{"compound": "PdCuSn4", "space_group": "P4/mmm, #123", "system": "-0.75% uniaxial strain along [001]", "method": "r2SCAN+SOC", "DOS near E_F (about ±0.2 eV) [states/eV per atom]": 0.319, "E(ε) − E(0) [meV/atom]": 0.308, "σ (uniaxial, tension positive) [GPa]": -0.489}
{"compound": "TiInSn", "space_group": "Cmcm, #63", "method": "r2SCAN", "DOS near E_F (about ±0.2 eV) [states/eV per atom]": 0.541}
{"compound": "Y2Zr2Rh3", "space_group": "R-3m, #166", "method": "PBEsol", "DOS near E_F (about ±0.2 eV) [states/eV per atom]": 0.689}
{"compound": "Rb3NiH6", "space_group": "Fm-3m, #225", "method": "BLYP", "DOS near E_F (about ±0.2 eV) [states/eV per atom]": 0.326, "Voigt–Reuss–Hill shear modulus [GPa]": 7.56, "VRH Young's modulus [GPa]": 19.70, "second-order elastic constant C11 [GPa]": 28.02, "second-order elastic constant C12 [GPa]": 10.97, "second-order elastic constant C44 [GPa]": 6.98}